Calculations on wurtzite Zn<sub>0.67</sub>Mg<sub>0.33</sub>O in which Li replaces 4.17% of the cations and 2.08% of the O sites are left vacant for charge compensation (fully relaxed, single Zn<sub>30</sub>Mg<sub>16</sub>Li<sub>2</sub>O<sub>47</sub> SQS) with r2SCAN+rVV10 yield an average AIM (Bader) charge of Zn of 1.27 e, an average AIM (Bader) charge of Mg of 1.73 e, an average AIM (Bader) charge of Li of 0.89 e and an average AIM (Bader) charge of O of -1.44 e.

Calculations on an O atom (neighbours Zn at 1.90 Å (which has 4 O), Zn at 1.93 Å (5 O), In at 2.05 Å (5 O)) in amorphous InGaZnO<sub>4</sub> (melt-quench model no. 3, without defects, 1 eV smearing, energy calibration from the experimental ZnO peak position) with r2SCAN with a full core hole (remark: not checked against measurements; a learned potential made the glass) yield an O K-edge XAS peak cross-section (1st of 4 peaks) of 0.88 Mb, an O K-edge absorption cross section at the 2nd of 4 peaks of 0.81 Mb, a peak absorption cross section σ<sub>peak</sub> at the oxygen K edge (3rd peak out of 4) of 0.49 Mb and an O K-edge XAS intensity at the top of peak 4 of 4 (as a cross section) of 0.48 Mb.

With HSE06, we obtain for a copper atom occupying a germanium lattice site in rutile GeO<sub>2</sub> (ground-state configuration in each charge state) (remark: not checked against measurements) a relaxation volume at charge -1, Fermi level at the top of the valence band of 2.2 Å³ and a trace of the relaxation volume tensor for q = -1, E<sub>F</sub> at the CBM of -6.2 Å³.

Calculations on In on W's site in WSi2 (space group I4/mmm) with optB86b-vdW on r2SCAN geometries (remark: not checked against measurements; may not be converged with the cell's size) yield a defect formation energy of dissolved In, chemical potentials fixed by bulk In and bulk W of 5.14 eV.

Calculations on the reaction Ru(EtCp)2(g) + SiH3CH3(g) → RuSi(s) + 2 cyclo[C(CHCH3)CHCHCHCH](g) + 1/7 cyclo[C(CCH2)CHCHCHCH](g) + 25/7 H2(g) with RPBE//rev-vdW-DF2 (remark: this method missed its lab check, putting depositions too far uphill) yield a reaction energy (electronic) of 2.09 eV, a reaction Gibbs energy at 200 °C with all gaseous species at partial pressures of 1 bar of -0.92 eV, a reaction Gibbs energy at 300 °C with all gaseous species at partial pressures of 1 bar of -1.43 eV and a reaction Gibbs energy at 400 °C with all gaseous species at partial pressures of 1 bar of -1.94 eV.

Calculations on a vacuum-separated HfO<sub>2</sub> (101) slab containing 5 cation planes and constructed from the tetragonal structure (space group P42/nmc) (indexed using lattice parameters 3.6, 3.6 and 5.2 Å, applied biaxial strain of +1.5%, nothing adsorbed) with r2SCAN+rVV10 (remark: not checked against measurements; it may have no barrier to the lower form; only metastable; the k-mesh can miss a band edge) yield an ionization energy averaged over both surfaces of 7.14 eV, an E<sub>vac</sub> − E<sub>CBM</sub> averaged over both faces of 2.50 eV and a computed bandgap (counting any surface states) of 4.64 eV.

With r²SCAN, we obtain for polar orthorhombic (Pca21) HfO2 with Lu on 12.5% of the cation sites and Ta on 12.5% of the cation sites (stress-free, one quasi-random Hf24Lu4Ta4O64 cell, lowest unconstrained path found for polarization reversal in 32 formula units) (remark: not checked against measurements) an activation barrier for ferroelectric switching of 55.0 meV per formula unit.

With HISS, we obtain for an O vacancy near the interface of SiO2 on Si3N4 (4.1 Å into the amorphous SiO2 from interface 2, at a site bonded to 2 Si) (remark: one site in one model; a metastable level in HSE06; not converged with the cell's size; the same calculation in HSE06 missed its lab check) an ε(0/-1) − E<sub>VBM</sub>, a-Si<sub>3</sub>N<sub>4</sub> of 2.23 eV.

With rev-vdW-DF2, we obtain for a 4-atom Cu cluster on bare Ge(100), with buckled dimers (p(2×2)) (lowest form found, unreacted with the surface) (remark: the same calculation in r2SCAN+rVV10 missed its lab check; an atom lies within the surface; may include a change of the surface itself; includes the cost of raising sunken adatoms to the surface; a cluster reacted with the surface in this method) an island binding energy per atom with respect to well-separated adatoms (> 0 if bound) of 0.35 eV and an energy required to detach a single atom from the cluster onto the bare surface as an isolated adatom of 0.16 eV.

Calculations on Br2 adsorbed on Si(100)-(2×1), with one Cl on each dimer atom (coverage 0.85 per nm², intact) with r2SCAN+rVV10 yield a shortest non-bonded adsorbate Br to surface Cl distance of 3.61 angstrom and a largest Br-Br bond length change upon adsorption of 0.002 angstrom.

With DD-r2SCAN, we obtain for Te on O's site in monoclinic ZrO2 (space group P21/c) (on the O site with 3 Zr neighbours at a mean 2.09 Å, net spin 0 μB at charge +2 and 1 μB at charge +1, in a metastable form at charge +1) (remark: it has rearranged away from the named sites; one charge is never the lowest (negative U); from an extrapolated curve; such barriers missed their lab check, and real ones can be far lower) a classical barrier for electron capture at charge state +2 (configuration-coordinate diagram) of 0.13 eV.

With HSE06, we obtain for an O vacancy occupied by a single H atom in amorphous In-Ga-Zn-O (In:Ga:Zn = 4:2:3) (mean over 3 sites with 1 In + 1 Ga + 2 Zn around the site, Fermi level at the conduction band minimum, against ½O2 and ½H2) (remark: a learned potential made the glass; not checked against measurements) an energy of formation for charge state +1 of 3.28 eV.